monoclinic HfO2 (space group P2_1/c, monoclinic), complex of La replacing Hf and In replacing Hf; PBE0 (remark: the host may rearrange around In_Hf–La_Hf(0)); (0/-2) defect level above the top of the valence band 1.70 eV